Q: What does GGA-PBEsol give for Mn3Fe3GaBi [P-6m2] (uniaxially strained by -3% along [0001])?
A: The mean density of states in a window of roughly ±0.2 eV centred on EF is 0.791 states/eV per atom, the spin polarization ratio near the Fermi energy is 20.79 % and the max. atomic spin moment ms is 1.999 μB.

Q: What does MACE-MPA-0 (machine-learned potential) give for Li2PbSiO4 [P3121]?
A: The ΔEf is -2.28 eV per atom.

Q: What does GGA-PBE give for BeZn2 [Amm2] (under biaxial strain of +0.5% in the (100) plane)?
A: The unit-cell edge length a is 4.031 Å, the unit cell dimension b is 2.680 Å, the c-axis length is 14.15 Å, the density is 6.075 g/cc, the mean nearest-neighbor separation is 2.525 Å and the shortest center-to-vertex distance in the Zn coordination polyhedron is 2.493 Å.

Task: estimate the r2SCAN+SOC result for Y4AgHg2Ga [R-3m].
Answer: mean density of states in a window of roughly ±0.2 eV centred on EF 0.721 states/eV per atom

Task: estimate the GW (G₀W₀@LDA) result for Ga2AlAs3 [P3m1] (same cell size and shape as Ga2AlP3).
Answer: theoretical electronic band gap 1.57 eV

Task: estimate the GGA-PBE result for SmRe2Fe10 [Immm].
Answer: cell volume per atom 13.3 Å3/atom

Task: estimate the GGA-PBEsol result for H3Cu2O3Cl [R-3m] (under biaxial strain of +1.6% in the (10-10) plane).
Answer: mean density of states in a window of roughly ±0.4 eV centred on EF 0.413 states/eV per atom, strain energy 1.309 meV per atom and average in-plane normal stress (+ tensile, − compressive) 1.484 GPa

Task: estimate the DFT-LDA result for MgCuO2 [P4mm] (remark: doubtful: it relaxed to a cell whose proportions differ from the given one's by over 8%).
Answer: ΔEf -1.64 eV per atom